DFT results

the Pt2Si–Si (111) interface, with segregated Pd was studied in DFT (r2SCAN), where its interface energy equals 0.14 J/m^2.
Within r2SCAN+rVV10, Cmc21 SrBi2Ta2O9(100) on Pm-3m SrTiO3(100) is found to have an ideal work of separation of 1.93 J/m^2, a shortest nearest-neighbor distance across the interface of 1.94 Å and an interface dipole (ID) of 1.31 eV.
Cu (110) on a cubic HfO2 (110) substrate was studied in r2SCAN+rVV10, where its shortest nearest-neighbor distance across the interface equals 1.98 Å and its interface dipole (ID) equals 1.68 eV.
Ba3SnO (100) on an AlInN2 (010) [wurtzite (10-10)] substrate was studied in r2SCAN+rVV10, where its shortest nearest-neighbor distance across the interface equals 2.51 Å and its interface dipole (ID) equals -2.11 eV.
Ag3Sn (100) on a MgAu (111) substrate was studied in r2SCAN+rVV10, where its ideal work of separation equals 1.76 J/m^2, its shortest nearest-neighbor distance across the interface equals 2.64 Å and its contact potential difference Φ(Ag3Sn) − Φ(MgAu) equals 0.15 eV.
RuB2 (110) on a Sb2Se3 (101) substrate was studied in r2SCAN+rVV10, where its shortest nearest-neighbor distance across the interface equals 1.94 Å and its interface dipole (ID) equals 0.04 eV.
1L-MoSi2N4 supported on Mg (0001) was studied in r2SCAN+rVV10 with HSE06 band edges (remark: this method failed a lab check: a barrier's change between two contacts, against spectra), where its E_c − E_F at the interface equals 0.155 eV and its E_F − E_v at the interface equals 2.222 eV.
amorphous SiO2/largely crystalline HfO2 with an oxide layer whose cations are 75% Sc and 25% Nb was studied in DFT (r2SCAN) (remark: a learned potential made the glass), where its V_t shift equals -0.209 V, its additional thickness equals 2.429 Å and its (E − E_crystalline oxide) per cation equals 0.171 eV.
Within r2SCAN with hybrid band edges, a-ScTaO4 on a GaN substrate (remark: a learned potential made the glass; this method failed a lab check: barrier for electrons) is found to have a CBM of ScTaO4 relative to GaN of 1.578 eV.
the ErZn12–4H-SiC (000-1) interface was studied in DFT (r2SCAN), where its interface energy equals 1.89 J/m^2.
a crystalline Ta3AlN4 gate on a-HfO2, interfacial oxygen 2 nm⁻² was studied in DFT (r2SCAN) (remark: a learned potential made the glass), where its vacuum work function of the electrode cleaved from the insulator equals 5.362 eV and its work per unit area to separate the interface without relaxation equals 3.027 J/m^2.
Within r2SCAN+rVV10 with HSE06 band edges, InGaP2 (112) [zincblende (110)] grown on CuInSe2 (110), coincidence cell 2 (remark: not checked against measurements) is found to have a VBM of InGaP2 relative to CuInSe2 of -0.17 eV and a CBM of InGaP2 relative to CuInSe2 of 0.87 eV.
Within DFT (r2SCAN), a-HfSiO4 on a SiGe substrate (remark: a learned potential made the glass; this method failed its lab check) is found to have a ρ (insulator) of 5.170 g/cm^3 and an insulator ε_∞ of 2.932.
Within hybrid DFT (HSE06), N in place of As or P at the interface of In0.5Ga0.5As on InP(001) (1.43×10¹⁴ per cm²) is found to have a segregation energy E_seg from the InP interior of -0.01 eV, a segregation energy E_seg from the In0.5Ga0.5As interior of -0.09 eV, an energy change on moving the impurity from the interior of InP to the interior of In0.5Ga0.5As of 0.08 eV and a change in the band discontinuities ΔE_v and ΔE_c (In0.5Ga0.5As minus InP) of -0.01 eV.
largely disordered Mg on amorphous Al2O3 with 4.5 O/nm² between them was studied in r2SCAN with HSE06 band edges (remark: a learned potential made the glass; doubtful), where its E_F − E_v at the interface equals 5.289 eV.
Within r2SCAN+rVV10 with HSE06 band edges, hexagonal MoTe2 (0001) grown on BeS (111)B is found to have a VBM of MoTe2 relative to BeS of 0.83 eV and a CBM of MoTe2 relative to BeS of -2.04 eV.